Calculated properties

SrHfO3 (P4/mbm) by SevenNet-0 (machine-learned potential) => energy relative to the I4/mcm phase 3.52 meV atom⁻¹
cubic TlSe (F-43m, cubic) by PET-OMat-S (machine-learned potential) => energy relative to the I4/mcm phase 97.89 meV atom⁻¹
rhombohedral YAlO3 (R-3c, rhombohedral) by SevenNet-0 (machine-learned potential) => energy relative to the I4/mcm phase -16.25 meV atom⁻¹
rhombohedral LaAlO3 (R-3c, rhombohedral) by PET-OMat-S (machine-learned potential) => energy relative to the I4/mcm phase -0.43 meV atom⁻¹
cubic SrSnO3 by MACE-MPA-0 (machine-learned potential) => energy relative to the I4/mcm phase 35.64 meV atom⁻¹
geikielite (MgTiO3) (R-3, rhombohedral) by LDA (remark: doubtful: it includes the strain energy of another functional's geometry) => energy relative to the I4/mcm phase -218.2 meV atom⁻¹
monoclinic TlAlH4 (C2/c, monoclinic) by r2SCAN (remark: doubtful: it includes the strain energy of another functional's geometry) => energy relative to the I4/mcm phase -15.19 meV atom⁻¹